Compound  Space group  Method  ε1 at 633 nm  Imaginary permittivity ε″ at 633 nm
Cr3NiSb4  P-3m1  DFT-r2SCAN  3.7  17
Y2Pt3GaSi4  P-4m2  DFT-r2SCAN  3.5  16
Nb4Ni2N  Fd-3m  DFT-r2SCAN  3.7  25
ZrTi2Si  Cmcm  DFT-r2SCAN  -0.44  18